Calculated properties

Calculations on VMnFe4 intermetallic (F-43m) with r2SCAN (remark: doubtful) yield an elastic constant C44 of 100.8 GPa, a largest spin moment on one atom of 3.810 μB, a Poisson's ratio (Hill average) of 0.223, a longitudinal speed of sound in a polycrystal of 6.094 km/s, a transverse speed of sound in a polycrystal of 3.638 km/s and an elastic Debye temperature of 511.5 K.